Computed values

Within HSE06 ΔSCF, an O atom (bonded to 2 Si at 1.63 to 1.64 Å with an angle of 130°; 2.0 Å from the defect's centre; 2.4 Å into the amorphous SiO2 from the interface) at a Si dangling bond (backed by three O) with added F (charge 0; 4.0 Å into the amorphous SiO2 from the interface) in a stack of Si(001) with an overlayer of SiO<sub>2</sub> (model 4) (remark: atoms' shifts narrowly missed their lab check; one small model of the interface) is found to have a core-level O 1s binding-energy shift (relative to the same atom without the defect) of 0.31 eV.
hydrogen interstitial (H_i) in amorphous In-Ge oxide with In:Ge = 5:1 (E<sub>F</sub> − E<sub>CBM</sub> = 0, Δμ = 0 with respect to ½H<sub>2</sub>) was studied in DD-PBE0 (remark: a learned potential made the glass; not checked against measurements; some of its traps are shallow in r2SCAN, and may ionise in a larger cell), where its standard deviation over sites of the formation energy (charge -1) equals 0.39 eV.
Within rev-vdW-DF2, the CCCHCO/Rh(100) adsorption system is found to have a net Bader charge on the adsorbate of -0.75 e, a work function change on adsorption (one adsorbate per 1.16 nm²) of 0.08 eV and a highest harmonic wavenumber of the adsorbate of 3033 cm-1.
A complex of titanium-site magnesium and hydrogen in an interstitial position in tetragonal SrTiO<sub>3</sub> (charge -1, Cs symmetry, atom: the defect's Mg, with 6 O and 1 H as neighbours) was studied in r²SCAN (remark: the perfect host has unstable modes in r2SCAN), where its on-site force constant (stiffest axis, with all other atoms held) equals 16.3 eV/Å², its on-site force constant (middle axis, with all other atoms held) equals 12.9 eV/Å² and its on-site force constant (softest axis, with all other atoms held) equals 12.8 eV/Å².
Within PBE0-D3(BJ) on r²SCAN+rVV10 geometries, the reaction Si-O + HCl → Si-Cl + H-O of one molecule with one Si-O bond in a-MgSiO<sub>3</sub> (for a representative 1.6 Å bond between the Si under attack (bound to 4 O) and the leaving-group O (bound to 1 Si and 2 Mg, at 103° and 137° to the bond)) (remark: a learned potential made the glass) is found to have a calculated gap of the cell at Γ (before the molecule comes) of 6.10 eV.
Li<sub>i</sub> migration in Ta (space group Im-3m, no. 229) was studied in optB86b-vdW on r²SCAN geometries (remark: the same calculation in r2SCAN missed its lab check), where its energy of the highest saddle above the substitutional guest equals 2.47 eV.
Within r²SCAN+rVV10, the reaction BH3(g) + Cl* → BH2* + HCl(g) (exchange with a surface group; the two bonds swap partners) at a surface Ge atom next to Ge on Cl-passivated Si(001)-(2×1) (surface cell area 2.36 nm²) is found to have a length of the new B-Ge bond in the product of 2.04 Å.
Within r²SCAN+rVV10//rev-vdW-DF2, the bond-breaking step that turns adsorbed CH<sub>3</sub>CH<sub>2</sub>CH<sub>2</sub> into adsorbed CH<sub>3</sub>CHCH<sub>2</sub> plus hydrogen adatom on Co/Si-terminated CoSi<sub>2</sub>(110) (remark: not checked against measurements) is found to have a reaction energy (each species adsorbed separately) of -0.18 eV.
Within HSE06 on r²SCAN geometries, an O atom (bonded to 3 In and 1 Zn; 2.97 Å from the defect) at an O vacancy (charge 0; the missing O was bonded to 2 In and 2 Zn; nearest metals Zn at 1.5 Å, In at 1.9 Å, In at 2.0 Å, Zn at 2.9 Å and Zn at 3.5 Å) in amorphous In-Ga-Zn oxide (In:Ga:Zn = 5:1:3) (remark: such values missed their lab check; a learned potential made the glass; the structure isn't a minimum in HSE06) is found to have a quadrupole coupling C_Q of ¹⁷O of 2.85 MHz.
Within RPBE on rescaled rev-vdW-DF2 geometries, outward diffusion of F at the Si/Ti-terminated TiSi(210) surface (axes b < c < a, 1.0 F atoms/nm², from its most stable site 2.15 to 4.3 Å deep to that up to 2.15 Å deep) (remark: not checked against measurements; the saddle leads to a state with a displaced host atom; not the effective barrier, as the route passes a lower minimum that would trap the atom) is found to have an energy of the saddle point relative to the starting site (without zero-point energy) of 0.57 eV.
Within HSE06, a complex of zirconium-site lanthanum and oxygen-site nitrogen in m-ZrO<sub>2</sub> (charge +3, spin 1/2, on the O site with 3 Zr at a mean 2.09 Å, about C1 symmetry, nucleus: Zr with 7 O at 2.04 to 2.44 Å, 3.41 Å from the atom with the most spin) (remark: the isotropic part is numerically unsure by about 3 MHz; the isotropic part lacks core polarization) is found to have an isotropic ⁹¹Zr hyperfine coupling a of -7.06 MHz.
Within HSE06-D3(BJ)//r²SCAN+rVV10, the etch step *Al + *OH + HF(g) → *Al-F + H2O(g) (HF turning OH into H2O) on amorphous Al2O3 with 7.2 OH per nm² (1.11 nm² cell) (remark: not checked against measurements; a barrierless path may exist; one patch of a glass that a learned potential made; other bonds change too; the surface is metastable, as it has a lower form) is found to have an activation barrier (from the adsorbed state) of 0.32 eV, a transition-state energy (relative to the separated reactants) of -0.63 eV and a reverse barrier (from the adsorbed products) of 0.10 eV.
the elementary step *HCOOH → *HCOO + *H on Ir(211) in the presence of 1.6 adsorbed MeCp per nm² (1.82 nm² surface supercell) was studied in optB88-vdW//rev-vdW-DF2 (remark: not checked against measurements), where its reaction energy (each species adsorbed separately) equals -1.21 eV.
Within LAK with a full core hole on r²SCAN geometries, an O atom (neighbours Ga at 1.78 Å (which has 4 O), Zn at 1.91 Å (5 O), Zn at 2.02 Å (5 O)) in non-crystalline In–Ga–Zn oxide with [In]:[Ga]:[Zn] = 1:4:1 (quenched, defect-free, sample ID 5, 1 eV broadening applied, energy calibrant: measured ZnO peak) (remark: such values missed their lab check; a learned potential made the glass) is found to have an onset of the O K-edge absorption (where the cross-section reaches 0.25 Mb) of 531.96 eV, a centroid of the O K-edge absorption (over 528 to 548 eV) of 538.73 eV, a peak energy of the O K-edge absorption (1st of 3 peaks) of 534.6 eV, a peak energy of the O K-edge absorption (2nd of 3 peaks) of 540.8 eV and a peak energy of the O K-edge absorption (3rd of 3 peaks) of 547.1 eV.
An In atom (bonded to 5 O; 2.72 Å from the defect) at interstitial H (charge +1; as a hydroxyl; nearest metals Ga at 2.4 Å, In at 2.6 Å, In at 2.7 Å, Zn at 2.8 Å and In at 3.0 Å) in amorphous In-Ga-Zn oxide (In:Ga:Zn = 3:1:1) was studied in HSE06 on r²SCAN geometries (remark: such values missed their lab check, which had only other elements; a learned potential made the glass), where its quadrupole coupling C_Q of ¹¹⁵In equals -160 MHz.
A Ti atom (bonded to 4 N at 1.94 to 2.14 Å and 1 O at 2.23 Å; 2.8 Å from the defect's centre; in the electrode's outer plane) at Al on N's site (2.0 Å into the amorphous SiO2 from the electrode's outer plane) in a stack of TiN(001)/a-SiO<sub>2</sub>/TiN(001) MIM structure with 1.7 added oxygen atoms per nm² was studied in r²SCAN ΔSCF (remark: atoms' shifts narrowly missed their lab check; one small model of the interface; atoms move off their sites), where its core-level Ti 2p binding-energy shift (relative to the same atom without the defect) equals -0.93 eV.